Simulation summary

DFT (PBEsol) predicts that In substituting for Mg (site 1 of 2) in Mg3ZnO4 in Pmmm (4.17% In) has a lattice parameter a of 3.018 Å, a length of lattice vector b of 4.253 Å, a lattice parameter c of 6.023 Å, a ⟨d⟩ from the doped site to its 6 NNs of 2.187 Å and a volumetric strain based on volume per atom of 2.316 %.
PBE+D3(BJ) gives the point defect P(S) (site 1 of 4) in HfSnS4 in No. 156 (1 out of 16) a lattice parameter a of 3.633 Å, a lattice parameter c of 11.49 Å, a ⟨d⟩ from the doped site to its 3 NNs of 2.569 Å and a volumetric strain based on volume per atom of -1.591 %.
PBE+D3(BJ) gives the point defect P(Te) (site 4 of 5) in HfPt2SeTe5 in No. 156 (1 out of 20) a lattice parameter a of 3.952 Å, a lattice parameter c of 16.65 Å, a ⟨d⟩ from the doped site to its 3 NNs of 2.449 Å and a volumetric strain based on volume per atom of -1.354 %.
DFT (r2SCAN) predicts that the point defect Sb(P) in LaRu2P2 in No. 139 (1 out of 10) has a lattice parameter a of 4.062 Å, a lattice parameter c of 11.01 Å, a ⟨d⟩ from the doped site to its 4 NNs of 2.600 Å and a volumetric strain based on volume per atom of 2.319 %.
DFT (r2SCAN) gives Hf substituting for Ta in θ-TaN in P-6m2 (1 in 18) a lattice parameter a of 2.947 Å, a lattice parameter c of 2.891 Å, a ⟨d⟩ from the doped site to its 6 NNs of 2.258 Å and a volumetric strain based on volume per atom of 0.512 %.
DFT (PBEsol) predicts that the point defect O(N) (site 2 of 2) in beta-Ge3N4 in No. 176 (1 out of 16) has a lattice parameter a of 8.152 Å, a lattice parameter c of 3.114 Å, a ⟨d⟩ from the doped site to its 3 NNs of 1.930 Å and a volumetric strain based on volume per atom of 1.980 %.
DFT (r2SCAN) predicts that the point defect Ba(La) (next to 16 Al) in La2CuAl7 in No. 99 (25% Ba substitution) has a lattice parameter a of 4.339 Å, a lattice parameter c of 11.06 Å, a ⟨d⟩ from the doped site to its 16 NNs of 3.481 Å and a volumetric strain based on volume per atom of 2.284 %.
DFT (r2SCAN) gives Sb substituting for Te in Hg4Te3Se in P-43m (16.7% Sb) a lattice parameter a of 6.468 Å, a ⟨d⟩ from the doped site to its 4 NNs of 2.729 Å and a volumetric strain based on volume per atom of -0.750 %.
DFT (PBE) gives In3Sn2 in No. 12 a lattice parameter a of 17.54 Å, a length of lattice vector b of 4.694 Å, a lattice parameter c of 3.416 Å, a D_calc of 6.964 g/cm3, an avg. NN distance r_NN of 3.330 Å and an angle between the a and c axes of the conventional cell of 99.43 degrees.
DFT (PBEsol) gives the point defect Al(Si) (site 1 of 2) in GeSi3O8 in No. 71 (1 out of 9) a lattice parameter a of 5.491 Å, a length of lattice vector b of 6.000 Å, a lattice parameter c of 6.076 Å, a ⟨d⟩ from the doped site to its 6 NNs of 1.872 Å and a volumetric strain based on volume per atom of 1.177 %.
DFT (r2SCAN) gives Si2GeSn in No. 156 a lattice parameter a of 4.070 Å and a lattice parameter c of 6.749 Å.
DFT (PBEsol) gives the point defect As(S) in alpha-GeS (1 out of 16) a lattice parameter a of 10.27 Å, a length of lattice vector b of 3.651 Å, a lattice parameter c of 4.181 Å, a ⟨d⟩ from the doped site to its 3 NNs of 2.537 Å and a volumetric strain based on volume per atom of 0.009 %.
DFT (PBE) gives TiNb5C3N3 in No. 8 a lattice parameter a of 13.65 Å, a length of lattice vector b of 3.132 Å, a lattice parameter c of 6.292 Å and an angle between the a and c axes of the conventional cell of 103.3 degrees.
DFT (PBE) predicts that the point defect Ga(Zn) in MgZnO2 in No. 166 (1 out of 7) has a lattice parameter a of 3.060 Å, a lattice parameter c of 14.90 Å, a ⟨d⟩ from the doped site to its 6 NNs of 2.118 Å and a volumetric strain based on volume per atom of 1.819 %.
When ZnTe (P63mc) is measured, a = 4.31, c = 7.09 Å (hexagonal high-temperature form, high-temperature form, above 430 C). When ZnTe (sphalerite, F-43m) is measured, the density is 5.68 g/cm³. DFT (PBEsol) gives wurtzite ZnTe a lattice parameter a of 4.278 Å, a lattice parameter c of 7.044 Å, a D_calc of 5.740 g/cm3, an avg. NN distance r_NN of 2.626 Å and a shortest interatomic contact of 2.626 Å.
DFT (PBEsol) gives Mo substituting for Zr in rock-salt ZrN in Fm-3m (1 in 16) a lattice parameter a of 4.536 Å, a ⟨d⟩ from the doped site to its 6 NNs of 2.275 Å and a volumetric strain based on volume per atom of -1.083 %.
DFT-LDA gives the point defect Ni(Fe) in Cr3Fe3Ir2 in No. 187 (1 out of 9) a lattice parameter a of 5.084 Å, a lattice parameter c of 4.015 Å, a ⟨d⟩ from the doped site to its 12 NNs of 2.519 Å and a volumetric strain based on volume per atom of 0.077 %.
DFT (PBE) predicts that Ba substituting for K in K2TiF6 in P-3m1 (1 in 6) (remark: doubtful) has a lattice parameter a of 5.824 Å and a lattice parameter c of 4.726 Å.
DFT (PBEsol) gives the point defect Ga(C) in C in No. 166 ((111)-oriented, in-plane biaxial strain of +0.5%, 1 of 32 sites doped) a lattice parameter a of 2.528 Å, a lattice parameter c of 6.298 Å, a ⟨d⟩ from the doped site to its 4 NNs of 1.803 Å and a volumetric strain based on volume per atom of 2.291 %.
DFT (r2SCAN) predicts that the point defect Sc(Hf) in MgCu2-type HfMo2 (25% Sc substitution) has a lattice parameter a of 7.553 Å, a ⟨d⟩ from the doped site to its 16 NNs of 3.169 Å and a volumetric strain based on volume per atom of 0.159 %.
DFT (PBEsol) predicts that the point defect Zn(Fe) in FeSb2 in No. 140 (1 out of 8) has a lattice parameter a of 6.377 Å, a lattice parameter c of 5.710 Å, a ⟨d⟩ from the doped site to its 10 NNs of 2.846 Å and a volumetric strain based on volume per atom of 3.864 %.
DFT (r2SCAN) predicts that Si11C in No. 8 has a lattice parameter a of 13.85 Å, a length of lattice vector b of 3.699 Å and a lattice parameter c of 8.899 Å.
DFT (PBE) predicts that Sr2OS in R-3m has a lattice parameter a of 3.965 Å, a lattice parameter c of 19.72 Å, a D_calc of 4.144 g/cm3, an avg. NN distance r_NN of 2.764 Å and a shortest interatomic contact of 2.705 Å.
DFT (PBEsol) gives the point defect Cu(Al) (site 2 of 3) in NbTaAl6 in No. 65 (1 out of 24) a lattice parameter a of 5.387 Å, a length of lattice vector b of 8.575 Å, a lattice parameter c of 5.386 Å, a ⟨d⟩ from the doped site to its 12 NNs of 2.766 Å and a volumetric strain based on volume per atom of -0.468 %.
DFT (PBEsol) predicts that the point defect Sn(Sb) in a sheet of Sb2Se3 (1 out of 14) has a lattice parameter a of 3.995 Å, a thickness d from the bottommost to the topmost atom of 6.849 Å, a ⟨d⟩ from the doped site to its 6 NNs of 2.875 Å and a relative change in area per atom of -0.151 %.
DFT (PBEsol) predicts that the point defect C(P) in B6PN5 in No. 157 (25% C substitution) has a lattice parameter a of 4.564 Å, a lattice parameter c of 4.373 Å, a ⟨d⟩ from the doped site to its 4 NNs of 1.612 Å and a volumetric strain based on volume per atom of -2.926 %.
DFT (PBEsol) predicts that W3Ag in No. 221 has a lattice parameter a of 3.971 Å, a D_calc of 17.49 g/cm3, an avg. NN distance r_NN of 2.808 Å and a shortest interatomic contact of 2.808 Å.
PBE+D3(BJ) predicts that NbSSe in No. 187 has a lattice parameter a of 3.357 Å and a lattice parameter c of 12.21 Å.
DFT (PBE) gives InGaS3 in R3c a lattice parameter a of 6.447 Å and a lattice parameter c of 17.33 Å.
DFT (PBEsol) predicts that the point defect Sr(Na) in elpasolite Cs2NaLaCl6 in No. 225 (1 out of 4) has a lattice parameter a of 11.01 Å, a ⟨d⟩ from the doped site to its 6 NNs of 2.767 Å and a volumetric strain based on volume per atom of 2.995 %.
DFT (PBEsol) predicts that Mg2Ti3O8 in No. 186 has a lattice parameter a of 5.903 Å and a lattice parameter c of 9.355 Å.
rVV10 predicts that Fe substituting for Mo in 2H-MoTe2 in P63/mmc (1 in 8) has a lattice parameter a of 3.608 Å, a lattice parameter c of 14.14 Å, a ⟨d⟩ from the doped site to its 6 NNs of 2.696 Å and a volumetric strain based on volume per atom of -0.102 %.